When the reaction B-C + H2O → B-OH + H-C of one molecule with one B-C bond in amorphous SiBCN with 8 at.% H (Si28B24N54C8H10 model) (at one 1.64 Å bond picked for a low transition state and for a low product, with the attacked B bonded to 1 N and 2 C, and the leaving C to 2 B and 2 Si at angles of 91°, 117° and 121° to the bond) is calculated with r2SCAN on r2SCAN+rVV10 geometries (remark: the same calculation in r2SCAN+rVV10 missed its lab check on reaction energies; the glass is a bond-switching model; this glass's gap and easiest reactions may be those of defects; the molecule splits at another bond first), the ΔrE relative to the infinitely separated molecule and glass, negative if exoergic is -2.33 eV. When the reaction O-H* + Hf(MeCp)2Me(OMe) → O-Hf(MeCp)2Me* + MeOH (Hf(MeCp)2Me(OMe) = methoxo(methyl)bis(methylcyclopentadienyl)hafnium) at a full inhibitor layer of acetylacetone (enol) (bound by Hacac + OH* → C5H7O2* + H2O; 3.3 per nm²), less one molecule per cell, on amorphous HfO2 surface bearing 6.7 OH groups per nm² (1.19 nm² cell) is calculated with ωB97M-V//r2SCAN+rVV10 (remark: not checked against measurements; a surface atom is drawn up, over an unknown barrier; one patch of a glass that a learned potential made), the E(separated products) − E(separated reactants) is 0.40 eV. When the reaction Cu(hfac)2* → Cu(hfac)* + hfac* on Al-terminated θ-CuAl2(001) (hfac: hexafluoroacetylacetonate) is calculated with optB88-vdW//rev-vdW-DF2 (remark: this method puts whole depositions too far uphill; the surface itself rearranges), the reaction energy relative to isolated adsorbed species, without coadsorbate interactions is -1.30 eV. We ran r2SCAN+rVV10//rev-vdW-DF2 on the reaction Ru(dmbd)(CO)3* → Ru(CO)3* + dmbd* on Ru(10-11) (dmbd: 2,3-dimethylbutadiene) (remark: this method puts whole depositions too far uphill; a ligand is bound by another atom than usual) and found that its reaction energy relative to isolated adsorbed species, without coadsorbate interactions is -0.34 eV. When the etch step (*Ge)2GeBr2 + HF(g) → (*Ge)GeBr2F + *GeH (HF breaking the Ge-Ge back bond; once the site has reacted with 1 Br2) on Ge(100)-(2×1), with one Br on each dimer atom (1.28 nm² cell) is calculated with r2SCAN+rVV10 (remark: not checked against measurements; a ligand bridges two atoms, which the equation doesn't show; includes the strain of a crowded layer; other bonds change too), the ΔE (separated reactants → product) is 0.13 eV. We ran HSE06-D3(BJ)//r2SCAN+rVV10 on the reaction Cl* + H* → HCl(g) (recombinative desorption) at neighbouring atoms of two dimers in one row (Ge-Cl and Ge-H) on Si(001)-(2×1) with its surface layer replaced by Ge, otherwise H-covered (2.36 nm² cell) (remark: not checked against measurements) and found that its reaction energy with products at infinite separation is 2.44 eV. When the reaction Ti(Cp)* + H* → Ti* + CpH* on Si-terminated C49-TiSi2(021) (axes a < c < b) is calculated with r2SCAN+rVV10//rev-vdW-DF2 (remark: this method puts whole depositions too far uphill), the reaction energy relative to isolated adsorbed species, without coadsorbate interactions is 1.95 eV. When the etch step (*N)3SiF + HF(g) + NH3(g) → (*N)2SiF2 + *NH + NH3(g) (HF breaking the Si-N back bond, with NH3 as the proton's relay) on a-Si3N4 with 4.3 NH2/nm² and 4.3 NH/nm² (at the Si that starts bonded to F at 1.61, N at 1.74, N at 1.74 and N at 1.75 Å, whose 1.74 Å bond breaks, 1.16 nm² cell) is calculated with rev-vdW-DF2//r2SCAN+rVV10 (remark: not checked against measurements; its edge-sharing tetrahedra may be unusually reactive; one patch of a glass that a learned potential made; one site of one small amorphous model; the surface is metastable, as it has a lower form), the net energy change from isolated reactants to isolated products is -1.03 eV, the final-state energy relative to the separated reactants (products still adsorbed) is -1.25 eV and the desorption energy E_des of the volatile product is 0.22 eV. We ran rev-vdW-DF2 on r2SCAN+rVV10 geometries on the reaction Ti-O + H2 → Ti-H + H-O of one molecule with one Ti-O bond in amorphous TiO2 (mean over 3 typical bonds) (remark: the same calculation in r2SCAN+rVV10 missed its lab check on reaction energies; a learned potential made the glass; the search is unsure in glasses with a metal; reducing the cations instead may be far more favourable; at some sites the attacked bond doesn't fully break; at some sites it includes a lasting rearrangement of the glass) and found that its ΔrE relative to the infinitely separated molecule and glass, negative if exoergic is 1.61 eV. We ran rev-vdW-DF2 on the reaction Mo(Cp)* + H* → Mo* + CpH* on Mo(321) (remark: this method puts whole depositions too far uphill) and found that its reaction energy relative to isolated adsorbed species, without coadsorbate interactions is 0.90 eV. We ran rev-vdW-DF2 on the reaction BHCl2* → BHCl* + Cl* on Ir(111) (remark: not checked against measurements) and found that its reaction energy relative to isolated adsorbed species, without coadsorbate interactions is -0.40 eV. We ran rev-vdW-DF2 on the surface dissociation step CH3OH* + * → CH2OH* + H* on Al/Ni-terminated NiAl(110) (remark: not checked against measurements) and found that its reaction energy relative to isolated adsorbed species, without coadsorbate interactions is 0.53 eV. When the decomposition of surface-bound RuH(PF3) to surface-bound RuH and PF3 on aluminum-terminated RuAl(100) is calculated with optB88-vdW//rev-vdW-DF2 (remark: this method puts whole depositions too far uphill; an adsorbate has partly split), the reaction energy relative to isolated adsorbed species, without coadsorbate interactions is 0.18 eV. We ran r2SCAN+rVV10//rev-vdW-DF2 on the reaction Ti(CH3)Cl3* + Al* → Ti(CH3)Cl2* + AlCl* on Al-terminated γ-TiAl(110) (remark: this method puts whole depositions too far uphill; the energy of spin polarization is rev-vdW-DF2's; the slab's lower magnetic state isn't used) and found that its reaction energy relative to isolated adsorbed species, without coadsorbate interactions is -0.43 eV. We ran HSE06-D3(BJ)//r2SCAN+rVV10 on the reaction SiH2Cl* → SiHCl* + H* (decomposition of an adsorbed fragment; the group's H moves to a surface Si atom that is three or more bonds from its site, and its Si atom bonds to a surface Si atom that is two bonds from its site) at the two atoms of one dimer (Si-SiH2Cl and Si-Cl) on otherwise clean Si(001)-2×1 with one P atom in the nearest like top site not bonded to the site (2.36 nm² cell) (remark: not checked against measurements; a bare dimer is flat rather than buckled in some state) and found that its reaction energy (ΔE_rxn) is -0.59 eV and its ΔEr (product at best site found) is -0.91 eV. When the reaction [C2H3O2]* + Hf(NO3)4 → NO3* + [C2H3O2]Hf(NO3)3* at a full inhibitor layer of acetic acid (bound by AcOH → C2H3O2* + ½ H2; 6.7 per nm²), less one molecule per cell, on pristine Cu(111) (1.48 nm² cell) is calculated with rev-vdW-DF2//r2SCAN+rVV10 (remark: not checked against measurements), the reaction energy to the adsorbed products, relative to the separated reactants is -1.02 eV.